hexagonal indium mononitride, Au interstitial by hybrid DFT (HSE06) => shortest Au–N separation, defect charge +1 2.00 angstrom
Al3 N4 Y1 (Cm), Au atom occupying an Al lattice site, alloy with ordered site occupancy, 2a crystallographic site with 4 adjacent nitrogen atoms, 1.96 Å away on average by DFT (r2SCAN) => shortest Au–N separation, defect charge +4 2.03 angstrom, displacement of Au from the lattice site in charge state +4 0.91 angstrom, shortest Au–N separation, defect charge +3 2.09 angstrom, displacement of Au from the lattice site in charge state +3 0.59 angstrom, shortest Au–N separation, defect charge -1 2.15 angstrom, displacement of Au from the lattice site in charge state -1 0.63 angstrom